Formula	Symmetry	Functional	Result
SrLa2Se3	P-3m1, no. 164	r²SCAN+rVV10	permittivity at 633 nm (ε1) 1.1; permittivity at 633 nm (ε2) 2.3
Y3InS6	Pnnm, no. 58	r²SCAN shifted to the HSE06 gap	refractive index at long wavelengths 2.65; electronic permittivity 7.03; refractive index at 589 nm 2.87; birefringence at long wavelengths 0.079; birefringence at 589 nm 0.128; onset of direct absorption at 1 per μm 2.46 eV
Y2Rh5SnB2	P4/mbm	r²SCAN	reflectance (450 nm) 45 %; reflectance (550 nm) 48 %; reflectance (633 nm) 47 %; reflectance (650 nm) 47 %
LaIr2P2	P4/nmm	r²SCAN	unscreened plasma energy of free electrons 3.41 eV; least unscreened plasma energy over polarisations 2.37 eV; lowest plasmon 18.24 eV; sunlight absorbed by an opaque piece 52 %; daylight through a 10 nm film 28 %; width of hyperbolic range 0.00 eV